TiTaO4 (space group #65), on the lattice of YTaO4 by r2SCAN meta-GGA -> mean nearest-neighbour distance 2.078 Å, ⟨d⟩ from the Ti site to its 6 NNs 2.177 Å
1T-NbTe2 (space group P-3m1), +2.25% shear strain between [1-100] and [0001] by PBE+D3(BJ) -> mean nearest-neighbour distance 2.786 Å, shortest bond length from Te to its first coordination sphere 2.786 Å, longest Te bond length in the first coordination shell 2.795 Å
LaYAl2O6 (space group #155), -2.4% uniaxial strain along [0001], other dimensions held by DFT (PBE) -> mean nearest-neighbour distance 1.992 Å, shortest bond length from La to its first coordination sphere 2.412 Å, longest La bond length in the first coordination shell 2.412 Å
Sr2PtSeO6 (space group #87), on the lattice of Sr2PtTeO6 by DFT (PBE) -> mean nearest-neighbour distance 2.181 Å, ⟨d⟩ from the Se site to its 6 NNs 2.062 Å
TaMo3S5Te3 (space group #6), -3.6% biaxial strain in the (001) plane, other dimensions held by PBE+D3(BJ) -> mean nearest-neighbour distance 2.474 Å, shortest bond length from Ta to its first coordination sphere 2.385 Å, longest Ta bond length in the first coordination shell 2.385 Å
PbTeO3 (lead tellurite) (space group #11) by DFT (PBEsol) (remark: doubtful) -> mean nearest-neighbour distance 2.010 Å
Sn4SeTe7 (space group #156), on the lattice of W4SeTe7 by rev-vdW-DF2 -> mean nearest-neighbour distance 3.006 Å, ⟨d⟩ from the Sn site to its 6 NNs 3.027 Å
Al3As2Sb (space group #119), on the lattice of Ga3As2Sb by DFT (PBEsol) -> mean nearest-neighbour distance 2.496 Å, ⟨d⟩ from the Al site to its 4 NNs 2.519 Å
VSbO5 (space group Amm2), +4.5% shear strain between [001] and [010] by DFT-LDA (remark: doubtful) -> mean nearest-neighbour distance 1.801 Å, shortest bond length from Sb to its first coordination sphere 1.856 Å
Sc2AsN (space group #8), on the lattice of Ga2AsN by DFT (PBEsol) -> mean nearest-neighbour distance 2.125 Å, Sc-site bond distance averaged over the first neighbor shell 2.023 Å
HfNb2WN4 (space group #25), +1.5% biaxial strain in the (001) plane, other dimensions held by DFT (PBEsol) -> mean nearest-neighbour distance 2.187 Å, shortest bond length from Nb to its first coordination sphere 2.193 Å, longest Nb bond length in the first coordination shell 2.256 Å
YPtBi (yttrium platinum bismuthide) (space group #216), +2% uniaxial strain along [111], other dimensions held by DFT (PBE) -> mean nearest-neighbour distance 2.931 Å, shortest bond length from Y to its first coordination sphere 2.931 Å, longest Y bond length in the first coordination shell 2.968 Å
GeTiO4 (space group #113), on the lattice of GeSiO4 by DFT (PBEsol) -> mean nearest-neighbour distance 1.820 Å, ⟨d⟩ from the Ti site to its 6 NNs 1.869 Å
BaNiF4 (barium nickel fluoride) (space group #36), +1.5% uniaxial strain along [100], other dimensions held by DFT (PBEsol) -> mean nearest-neighbour distance 2.089 Å, shortest bond length from Ba to its first coordination sphere 2.620 Å, longest Ba bond length in the first coordination shell 2.794 Å
HgMnTe2 (space group P-3m1), on the lattice of CdMnTe2 by DFT (PBEsol) -> mean nearest-neighbour distance 2.847 Å, ⟨d⟩ from the Hg site to its 8 NNs 3.205 Å
PtNi4CuAl6 (space group Pm), +1.5% uniaxial strain along [010], other dimensions held by DFT (PBEsol) -> mean nearest-neighbour distance 2.501 Å, shortest bond length from Ni to its first coordination sphere 2.465 Å, longest Ni bond length in the first coordination shell 2.964 Å